Calculated properties

PET-OMAD-S (machine-learned potential) gives BaCa3Zn4Ge4 [C2/m] (-2.4% uniaxial strain along [001], other dimensions held) (remark: without LO-TO splitting) a highest zone-center phonon of 251 cm-1.
TASK predicts that trigonal ordered Na0.5Rb0.5TaS2 [P-3m1] has a hole mass (harmonic mean over directions) of 0.566 m_e.